Calculated properties

## gallium zinc oxide (amorphous, 2 Ga per 1 Zn), O atom (bonded to 2 Ga and 1 Zn; 2.68 Å from the defect) at an O vacancy holding one H (charge -1; as H on metal; the missing O was bonded to 2 Ga and 1 Zn; nearest metals Ga at 1.6 Å, Zn at 1.8 Å, Ga at 3.1 Å, Zn at 3.4 Å and Ga at 3.5 Å)
r2SCAN meta-GGA results
remark: such values missed their lab check; a learned potential made the glass; metals trap two of the electrons
quadrupole coupling C_Q of ¹⁷O: 3.84 MHz
field-gradient asymmetry η: 0.70

## indium gallium oxide (amorphous, 1 In per 5 Ga), O atom (bonded to 1 In and 3 Ga at 1.87 to 2.28 Å), quenched structure 7, no defects
r2SCAN meta-GGA results
remark: such values missed their lab check; a learned potential made the glass
quadrupole coupling C_Q of ¹⁷O: -3.99 MHz
field-gradient asymmetry η: 0.20

## indium gallium oxide (amorphous, 1 In per 2 Ga), O atom (bonded to 1 In and 2 Ga at 1.81 to 2.06 Å), quenched structure 7, no defects
r2SCAN meta-GGA results
remark: such values missed their lab check; a learned potential made the glass
quadrupole coupling C_Q of ¹⁷O: 5.38 MHz
field-gradient asymmetry η: 0.20

## amorphous oxide with a metal composition of In:Ga:Zn = 2:3:1, O atom (bonded to 3 Ga at 1.83 to 1.89 Å), quenched structure 8, no defects
HSE06 on r²SCAN geometries results
remark: such values missed their lab check; a learned potential made the glass
quadrupole coupling C_Q of ¹⁷O: 6.01 MHz

## indium zinc oxide (amorphous, 2 In per 1 Zn), O atom (bonded to 4 In at 2.14 to 2.26 Å), quenched structure 8, no defects
r2SCAN meta-GGA results
remark: such values missed their lab check; a learned potential made the glass
quadrupole coupling C_Q of ¹⁷O: 1.63 MHz
field-gradient asymmetry η: 0.42